Calculated properties

CuPt-ordered In₀.₅Ga₀.₅Sb (space group R3m, #160) by GGA-PBE => lattice constant a 4.545 Å, lattice constant c 22.31 Å, density 5.342 g/cm³, mean distance to the nearest neighbour 2.740 Å, shortest distance from Sb to its first shell of neighbours 2.692 Å, longest distance from Sb to its first shell of neighbours 2.867 Å
ordered W₀.₅Mo₀.₅N (space group P6̄m2, #187), +1% biaxial strain in the (0001) plane by GGA-PBE => lattice constant a 2.901 Å, lattice constant c 5.732 Å, density 12.23 g/cm³, mean distance to the nearest neighbour 2.189 Å, shortest distance from W to its first shell of neighbours 2.173 Å, longest distance from W to its first shell of neighbours 2.173 Å
SnCr₃O₈ (space group C2/m, #12), +2.25% biaxial strain in the (001) plane by DFT-LDA => density of states within about 0.4 eV of the Fermi level 0.338 states/eV per atom, largest spin moment on one atom 1.983 μB, energy relative to the unstrained cell 8.616 meV/atom, mean in-plane stress, positive in tension 6.606 GPa
Y3Sc2AlN6 (space group P3m1) by r²SCAN => volume 13 Å³/atom